Calculated properties

At the rev-vdW-DF2 level, the band of the O-H stretch of hydrogen-bonded OH bonded to Hf and Si (one mode per cell) at the reacting site after the step O-HfI3* + H → O-HfI2* + HI (earlier: HfI4 binds at O-H and loses I as HI) on α-cristobalite SiO2(101) with a single-silanol density of 4.9 nm⁻² (1.6 nm² cell) (remark: not checked against measurements; the product may have lower forms) shows a per-cell infrared absorption intensity for light polarized normal to the surface of 1.8 km/mol.
According to PBEsol, the band of the C-H stretch of CH3 bonded to N (one mode per cell) at the reacting site after the step Hf(NEtMe)4 → Hf(NEtMe)3* + NEtMe* on bare Si(100), with buckled dimers (p(2×2)) (1.2 nm² cell) (remark: not checked against measurements; the product may have lower forms) has a per-cell infrared absorption intensity for light polarized normal to the surface of 5.6 km/mol.
At the r²SCAN+rVV10 level, the band of the antisymmetric Mo-O stretch of O bonded to Hf and Mo (mixed with the bend of OH bonded to two Hf; the lower in wavenumber of 2 such; one mode per cell) at the reacting site after the step O-H* + O-MoO2Cl* → (O)2MoO2* + HCl (earlier: MoO2Cl2 binds at O-H and loses Cl as HCl) on hydroxylated (-111) surface of monoclinic HfO2 with 2.3 terminal OH/nm² and 2.3 bridging OH/nm² (1.3 nm² cell) (remark: not checked against measurements; other bonds also changed, which the equation doesn't show; the product may have lower forms) shows a per-cell infrared absorption intensity for light polarized normal to the surface of 4.1 km/mol.
At the PBEsol level, the band of the C-C stretch of CH3 bonded to C (mixed with the C-C stretch of C bonded to three C and Ru; the lower in wavenumber of 2 such; one mode per cell) at the reacting site after the step Ru(dmbd)(CO)3 → Ru(dmbd)(CO)2* + CO* (dmbd = 2,3-dimethylbutadiene) on pristine Mo(110) (1.1 nm² cell) (remark: not checked against measurements; the product may have lower forms) shows a per-cell infrared absorption intensity for light polarized normal to the surface of 1.9 km/mol.
At the PBEsol level, the band of the bend of CH bonded to two C and Hf (mixed with the C-C stretch of CH bonded to two C and Hf; C-C stretch of CH3 bonded to C; the highest in wavenumber of 5 such; one mode per cell) at the reacting site after the step N-H* + Hf(MeCp)2Me(OMe) → N-Hf(MeCp)2(OMe)* + CH4 on β-Si3N4(0001) with 6.0 NH2 and 6.0 NH per nm² (1.5 nm² cell) (remark: not checked against measurements; the product may have lower forms; rough, from few k-points) shows an in-plane IR intensity per cell (x + y) of 16 km/mol.
According to rev-vdW-DF2, the band of the antisymmetric deformation of CH3 bonded to three Ru (the lower in wavenumber of 2 such; one mode per cell) at the reacting site after the step AlMe3 → AlMe2* + Me* on Ru(0001) with a (2×2) O adlayer at quarter-monolayer coverage in hcp hollows (1.0 nm² cell) (remark: not checked against measurements; the product may have lower forms) has a per-cell infrared absorption intensity for light polarized normal to the surface of 0.1 km/mol.
According to rev-vdW-DF2, the band of the bend of OH bonded to Ga and In (one mode per cell) at the reacting site before the step O-H* + ZnEt2 → O-ZnEt* + C2H6 on amorphous InGaZnO4 with 6.9 OH per nm² (1.2 nm² cell) (remark: not checked against measurements; one small patch, and a learned potential made the glass) has a per-cell infrared absorption intensity for light polarized normal to the surface of 7.0 km/mol.
At the rev-vdW-DF2 level, the band of the wag of CH2 bonded to C and Ir (mixed with the rock of CH3 bonded to C; one mode per cell) at the reacting site after the step ZnEt2 → ZnEt* + Et* on pristine Ir(111) (1.0 nm² cell) (remark: not checked against measurements; the product may have lower forms) shows a per-cell infrared absorption intensity for light polarized normal to the surface of 8.2 km/mol.